{"formula": "hydroxylated monoclinic HfO₂(001) (bridging OH density 7.6 nm⁻²)", "case": "band of the Mo-Cl stretch of Cl bonded to Mo (one mode per cell) at the reacting site before the step O-H* + O-MoO2Cl* → (O)2MoO2* + HCl (earlier: MoO2Cl2 binds at O-H and loses Cl as HCl), cell covering 1.1 square nanometres", "xc": "r²SCAN+rVV10", "remark": "not checked against measurements; less sure, as it couples to atoms that were held", "infrared intensity (per cell, field normal to the surface) [km/mol]": 6.6}
{"formula": "tetragonal Nb₄N₃", "sg": "I4/mmm, no. 139", "case": "diffusion of interstitial vanadium", "xc": "DFT (r2SCAN)", "Bader charge of V (at the transition state) [e]": 0.73, "magnetic moment of V (at the transition state) [μB]": 0, "relaxation volume (at the transition state) [Å³]": 22.6, "shortest V-N distance (at the transition state) [Å]": 1.87, "shortest V-Nb distance (at the transition state) [Å]": 2.22}
{"formula": "one more O atom on NiSi(111) with Ni/Si termination and 13.0 O per nm² already adsorbed", "case": "1.16 nm² of surface per periodic cell", "xc": "rev-vdW-DF2", "remark": "the surface itself rearranges; the layer rearranges into a lower form than its reference; the layer has a lower arrangement that the search missed; may include a further rebuilding of the surface", "net Bader charge on the adsorbate [e]": -1.68, "work function change on adsorption [eV]": -0.02, "highest harmonic wavenumber of the adsorbate [cm-1]": 618}
{"formula": "gaseous Y(vinyl)3", "case": "name: trivinylyttrium", "xc": "ωB97M-V//ωB97X-D3(BJ)", "change in the cation's energy on relaxing from the neutral's geometry (the cation is rearranged) [eV]": -3.83}